First-principles data

## Co3Pd (space group Pmmm)
PW91 results
magnetization M: 1.4 μB per atom

## monoclinic YSc<sub>4</sub>InN<sub>6</sub> (space group Cm, no. 8)
SevenNet-0+D3(BJ) (machine-learned potential) results
ΔH<sub>f</sub>: -1.7 eV/atom

## orthorhombic Cu<sub>5</sub>NiSn<sub>2</sub> (space group Amm2, no. 38), -1% biaxial strain in the (010) plane
PET-OMat-S (machine-learned potential) results
strain-induced change in total energy: 1.570 meV atom⁻¹
average of the two in-plane principal stresses (tension taken as positive): -1.689 GPa

## Cd2BeSe3 (space group P3m1)
PET-OMAD-S (machine-learned potential) results
elastic modulus C<sub>44</sub>: 16.54 GPa
Poisson's ratio (Hill): 0.350
longitudinal wave speed c<sub>L</sub> in a polycrystal: 3.868 km/s
polycrystalline transverse sound velocity: 1.856 km/s
elastic Debye temperature θ<sub>D</sub>: 214.8 K

## BSb, free-standing 2D crystal, +1% biaxial strain in its plane
SevenNet-0 (machine-learned potential) results
remark: without LO-TO splitting
top zone-centre optical mode: 448 cm-1

## ScAl2N3 (space group Cm)
PBE results
average volume per atom: 12 Å³/atom

## hexagonal InN
PBEsol results
lowest optical-branch frequency at the BZ center (negative for an imaginary mode): 83.76 cm-1

## hexagonal MnFeSb (space group P-62m, no. 189), on the lattice of MnFeAs
r2SCAN results
density of states within about 0.2 eV of the Fermi energy: 0.295 states/eV per atom
spin polarisation near the Fermi level: 7.29 %
largest local spin magnetic moment μ<sub>spin</sub>: 3.199 μB

## L12 NiAu3 (space group Pm-3m)
AM05 results
average volume per atom: 15 Å³/atom

## BiScS<sub>3</sub>, free-standing 2D crystal
LDA results
calculated minimum direct energy gap: 2.110 eV

## rhombohedral MgZnO<sub>2</sub> (space group R3m, no. 160), at 4 GPa
PBE results
m<sub>e</sub>*: 0.24 m_e

## orthorhombic HfCrN (space group Cmmm, no. 65)
r2SCAN results
density of states within about 0.2 eV of the Fermi energy: 0.622 states/eV per atom
spin polarisation near the Fermi level: 15.11 %
largest local spin magnetic moment μ<sub>spin</sub>: 1.989 μB